crystal  symmetry  case  functional  remark  result  measured
SrZn2Sn2  P21/m  -  r2SCAN+rVV10  -  formation energy -0.4 eV atom⁻¹  -
BaScV2O8  P-3m1  neutral O vacancy (1-fold site), 36-atom cell  DFT-PBEsol  -  density of states N(E) averaged over approximately E<sub>F</sub> ± 0.4 eV 0.488 states/eV per atom; spin polarisation of the electronic states near the Fermi level -3.66 %; total spin magnetic moment of the cell 0.275 μB; max. atomic spin moment m<sub>s</sub> 0.038 μB  -
Sc6Rh5Ge  Immm  (001) surface, 13.7 Å film  DFT-r2SCAN  -  work function 3.8 eV  -
galena (PbS)  -  -  DFT-r2SCAN  -  lattice parameter a 5.973 Å  a = 5.936 Å (halite, 298 K)
A15 Nb<sub>3</sub>Pt  Pm-3n  Pt-site Y, 1-in-8 replacement  r2SCAN+D3(BJ)-ATM  -  density of states N(E) averaged over approximately E<sub>F</sub> ± 0.4 eV 0.987 states/eV per atom  -
ZnAuAg3  Cm  -  r2SCAN+SOC  -  density of states N(E) averaged over approximately E<sub>F</sub> ± 0.4 eV 0.266 states/eV per atom  -
Sc3Zn4Si2  P-62m  -  SOGGA  doubtful: it includes the strain energy of another functional's geometry  formation energy -0.6 eV atom⁻¹  -
MgZn3Sn2O8  C2/m  N substituting for O (next to 1 Mg, 2 Sn and 1 Zn), 1 in 16  PBEsol+D3  doubtful: it includes the strain energy of another functional's geometry  ΔE<sub>sub</sub> 4.6 eV  -
Ta<sub>2</sub>Fe<sub>3</sub>Co  -  (10-10)-oriented slab, approximately 12 Å thick, indexed in the unit cell of the ordered structure  DFT-PBEsol  -  density of states N(E) averaged over approximately E<sub>F</sub> ± 0.2 eV 1.279 states/eV per atom; spin polarisation of the electronic states near the Fermi level -2.80 %; max. atomic spin moment m<sub>s</sub> 1.970 μB  -
spinel MnGa<sub>2</sub>O<sub>4</sub>  -  -  DFT-HSE06  not the ground state  hole conductivity effective mass (directional harmonic mean) 1.732 m_e; max. atomic spin moment m<sub>s</sub> 4.536 μB  ordered moment = 3.6 μB (spinel, for Mn, Mn2+ on tetrahedral A sites, neutron diffraction)
Zn<sub>2</sub>GePbAs<sub>4</sub>  Fmm2  -  AM05  -  density of states N(E) averaged over approximately E<sub>F</sub> ± 0.4 eV 0.129 states/eV per atom  -
Ba2IrO6  Fm-3m  (110) surface, 11.4 Å film  v2-sregTM  -  work function 5.3 eV  -